Calculated properties

Cs2CdHgF6 (Fm-3m), neutral F vacancy, 30-atom cell, from the pure elements
functional: DFT-PBE
energy of formation: 3.6 eV

BN (boron nitride) (No. 187), neutral vacancy on the boron sublattice (site 1 of 2), 48-atom supercell, B-rich conditions
functional: PET-OMat-S (machine-learned potential)
remark: doubtful: it includes the strain energy of another functional's geometry
energy of formation: 9.6 eV

Sn2Si4C3Ge3 (Pmm2), neutral C interstitial, 24-atom cell, from the pure elements
functional: DFT-r2SCAN
remark: doubtful: it includes the strain energy of another functional's geometry
energy of formation: 2.1 eV

MgCd3Zn2Te6 (No. 156), neutral vacancy on the tellurium sublattice (site 6 of 6), vs. pure elements, 36 atoms/cell
functional: DFT-PBEsol
energy of formation: 2.8 eV

ZrSnTe4 (P3m1), neutral Te vacancy (site 1 of 4), 24-atom cell, from the pure elements
functional: DFT-PBE
remark: doubtful: it includes the strain energy of another functional's geometry
energy of formation: 2.7 eV

MgZn2O3 (No. 146), neutral vacancy on the oxygen sublattice (site 4 of 4), vs. pure elements, 24 atoms/cell
functional: MACE-MPA-0+D3(BJ) (machine-learned potential)
energy of formation: 4.4 eV

Hf3WAl2C2 (No. 156), neutral interstitial tungsten, vs. pure elements, 32 atoms/cell
functional: DFT-PBEsol
energy of formation: 2.2 eV

Sn2Ge3Si3 (P3m1), neutral Si vacancy (site 1 of 3), 32-atom cell, from the pure elements
functional: MACE-MPA-0 (machine-learned potential)
energy of formation: 1.9 eV

Ta2O2F3 (No. 15), neutral vacancy on the tantalum sublattice, vs. pure elements, 28 atoms/cell
functional: r2SCAN+SOC
remark: doubtful: it includes the strain energy of another functional's geometry
energy of formation: 0.5 eV

SnGe3 (P3m1), neutral Sn vacancy (next to 1 Ge and 3 Sn), 36-atom cell, Sn-rich
functional: DFT (LDA)
remark: doubtful: it includes the strain energy of another functional's geometry
energy of formation: 1.0 eV

wurtzite beryllium monoxide, neutral vacancy on the beryllium sublattice, in-plane strain: +2.4% biaxial, plane: (0001), cell size: 36 atoms, μ_Be at the Be-rich limit
functional: DFT-PBE
energy of formation: 8.3 eV

WMo3Se8 (No. 187), neutral vacancy on the selenium sublattice (site 3 of 4), vs. pure elements, 36 atoms/cell
functional: r2SCAN+D3(BJ)
energy of formation: 3.2 eV

4H-carborundum (No. 186), neutral vacancy on the carbon sublattice (site 2 of 2), in-plane strain: -0.75% biaxial, plane: (0001), cell size: 32 atoms, μ_C at the C-rich limit
functional: DFT-PBE
energy of formation: 3.9 eV

ZnTe (zinc telluride) (No. 186), neutral zinc antisite on the tellurium site (site 1 of 2), 32-atom supercell, Te-rich conditions
functional: PET-OMat-S+D3(BJ) (machine-learned potential)
energy of formation: 4.2 eV

Mo4Se3Te5 (No. 8), neutral vacancy on the molybdenum sublattice (site 4 of 4), vs. pure elements, 24 atoms/cell
functional: PET-OMAD-S (machine-learned potential)
remark: doubtful: it includes the strain energy of another functional's geometry
energy of formation: 3.9 eV

monoclinic GaAlO3, neutral vacancy on the oxygen sublattice (next to 3 Al and 1 Ga), vs. pure elements, 30 atoms/cell
functional: MACE-MPA-0 (machine-learned potential)
energy of formation: 5.9 eV

cubic BaZrO3 (Pm-3m), neutral Ba-on-Zr antisite, 40-atom cell, from the pure elements
functional: DFT-PBE
energy of formation: 10.0 eV

Ga4AlPAs4 (No. 8), neutral vacancy on the gallium sublattice (site 1 of 4), vs. pure elements, 30 atoms/cell
functional: PET-OMat-S (machine-learned potential)
energy of formation: 3.2 eV

rutile-type silicon(IV) oxide, neutral vacancy on the oxygen sublattice, 24-atom supercell, Si-rich conditions
functional: PET-OMat-S (machine-learned potential)
energy of formation: 2.5 eV

CdHgS2 (No. 115), neutral vacancy on the mercury sublattice, vs. pure elements, 32 atoms/cell
functional: DFT-PBE
remark: doubtful: it includes the strain energy of another functional's geometry
energy of formation: 2.5 eV

Li2TaNbO6 (No. 146), neutral vacancy on the lithium sublattice (site 1 of 2), vs. pure elements, 40 atoms/cell
functional: AM05
remark: doubtful: it includes the strain energy of another functional's geometry
energy of formation: 5.1 eV

Mn2SnMoO7 (No. 8), neutral vacancy on the oxygen sublattice (site 1 of 5), vs. pure elements, 33 atoms/cell
functional: DFT-PBE
remark: doubtful: it includes the strain energy of another functional's geometry
energy of formation: 2.2 eV

NbMoReS6, neutral vacancy on the sulfur sublattice (next to 2 Mo and 1 Nb) in a sheet, vs. pure elements, 27 atoms/cell
functional: DFT-PBE
energy of formation: 2.7 eV

RbO3Cl (R3m), neutral Rb vacancy, 35-atom cell, from the pure elements
functional: AM05
remark: doubtful: it includes the strain energy of another functional's geometry
energy of formation: 4.9 eV

HfZrTi2N4 (No. 47), neutral vacancy on the hafnium sublattice, vs. pure elements, 32 atoms/cell
functional: DFT-PBEsol
energy of formation: 4.0 eV

Li2AgIn (F-43m), neutral Ag-on-Li antisite (next to 4 Ag and 4 Li), 32-atom cell, from the pure elements
functional: revTPSS
remark: doubtful: it includes the strain energy of another functional's geometry
energy of formation: 0.3 eV

In3GaSe3S (No. 156), neutral interstitial gallium, vs. pure elements, 32 atoms/cell
functional: PBE+D3(BJ)
remark: doubtful
energy of formation: 1.0 eV

In4Al2As3Sb3 (No. 1), neutral antimony antisite on the aluminum site (next to 3 As and 1 Sb), vs. pure elements, 24 atoms/cell
functional: DFT-PBE
energy of formation: 1.5 eV

wurtzite copper monoiodide (No. 186), neutral interstitial iodine, 36-atom supercell, I-rich conditions
functional: PET-OMAD-S (machine-learned potential)
energy of formation: 1.8 eV

InGaSe2, neutral vacancy on the gallium sublattice in a sheet, vs. pure elements, 32 atoms/cell
functional: DFT-PBE
energy of formation: 2.4 eV

Si3P4 (I-43d), neutral Si vacancy, 28-atom cell, Si-rich
functional: PBE+D3
remark: doubtful: it includes the strain energy of another functional's geometry
energy of formation: 0.9 eV

Hf2PtNiGe2 (No. 115), neutral nickel antisite on the platinum site, vs. pure elements, 24 atoms/cell
functional: PET-OMat-S (machine-learned potential)
energy of formation: 0.8 eV